DFT results

Cu2SnSiS4 in I-42m by HSE06 → ΔEf -0.49 eV atom⁻¹
V₆AgNi in Pm-3 by PET-OMat-S (machine-learned potential) → ΔEf 0.08 eV atom⁻¹